Simulation summary

[HSE06 hybrid DFT] Ca3GeO (space group R-3m): magnetic moment = 0.0 μB per atom
[r2SCAN+rVV10] NiBF6 (space group C2/m) (remark: the magnetic order is undecided): magnetic moment = 0.1 μB per atom
[r2SCAN+rVV10] Be3CdSe4 (space group Pna21): magnetic moment = 0.0 μB per atom
[r2SCAN meta-GGA] Ca2LaMg2Si2O12As (space group I41/acd): magnetic moment = 0.0 μB per atom